DFT results

## alpha-aluminum oxide in R-3c, Ag substitutional on Al, charge -2, atom: Al with 6 O at 1.87 to 1.95 Å, 3.0 Å from the defect
r²SCAN results
QTAIM atomic charge of Al in the ground state: 2.51 e
defect-induced change in the Bader charge on aluminum: 0.00 e